1. aqueous half-reaction [Ru(NH3)2(H2O)4]⁴⁺ + e⁻ ⇌ [Ru(NH3)2(H2O)4]³⁺: PBE0-D3(BJ)/SMD//B3LYP-D4 with no outer waters and a literature proton hydration energy (remark: the same calculation in ωB97M-V/SMD missed its lab check; the method's mean absolute error on like measurements is 0.38 V) E° vs SHE 2.64 V